At the r2SCAN level, BiFeO3 (space group R3m, no. 160) (remark: doubtful: it includes the strain energy of another functional's geometry) shows an E − E(R3c) of 41.55 meV atom⁻¹.
According to r2SCAN, B4GaN5 (space group R3m, no. 160) (+2% (10-10) biaxial strain) has a c of 33.95 Å, a D_calc of 4.249 g cm⁻³, an average nearest-neighbor distance of 1.590 Å, a shortest N–neighbor distance in the first coordination shell of 1.531 Å, a longest N bond length in the first coordination shell of 1.666 Å and a relative change in the (10-10) interplanar spacing of -0.709 %.
At the PBEsol level, MoS9W2 (space group Cmmm, no. 65) (at 1 GPa) shows a longest W bond length in the first coordination shell of 2.327 Å and a relative volume change of -1.304 %.
According to HSE06, BiI3 (space group P-31m) has a theoretical energy gap of 2.74 eV. Experimentally, BiI3 (R-3) has a band gap of 1.67 eV.